First-principles data

Mg2PtSn (P63/mmc) by r2SCAN+SOC => volume 19 Å³/atom
La2 Li1 O6 Re1 (P21/c) by SevenNet-l3i5 (machine-learned potential) => volume 13 Å³/atom
Fe1 Si1 U1(010) slab (Pnma), thickness t = 3.8 Å by DFT (PBEsol) => E_surf 1.8 J/m²
F6 In1 Ti1 Tl1(010) slab (Cm), thickness t = 6.0 Å by HSE06 hybrid DFT => ionization potential (IP) 6.7 eV
F8 Ni2 Sr1 Zn1 (Cmmm) by WC => net magnetization 0.3 μB per atom
LaAgOSe (P4/nmm), (100) surface, 10.2 Å film by HSE06 hybrid DFT => calculated bandgap energy 1.6 eV
Pb1 Se4 Sn3 (Cmmm), substitutional S on the Se site (next to 1 Pb and 5 Sn), 1-in-16 replacement by DFT-LDA (remark: doubtful: it includes the strain energy of another functional's geometry) => substitutional energy -0.1 eV
PdSnF6 (P-31c), Cr substituting for Pd, 1 in 6 by r2SCAN+rVV10 => average DOS within approximately ±0.4 eV of the Fermi level 0.209 states/eV per atom, spin polarization P close to the Fermi level -100 %, maximum site-projected spin moment 2.600 μB